Simulation summary

LDA gives tetragonal B2CTe [I-42d, no. 122] a cell volume per atom of 11 A^3/atom.

LDA gives trigonal Pb2CdSe2Te [P3m1, no. 156] a frequency of the lowest Γ-point optical mode (negative values denote imaginary frequencies) of 50.07 cm-1.

PBEsol gives trigonal HfAlSi [P3212, no. 153] a frequency of the lowest Γ-point optical mode (negative values denote imaginary frequencies) of 58.09 cm-1.

r2SCAN gives orthorhombic CaZnSSe [Pmm2, no. 25] a theoretical density of 3.383 g/cm^3, an avg. NN distance r_NN of 2.495 angstrom, a unit-cell parameter a of 4.100 angstrom, a length of lattice vector b of 4.209 angstrom, a lattice constant c of 6.159 angstrom and a mean bond length between the Ca site and its 4 nearest neighbours of 2.744 angstrom.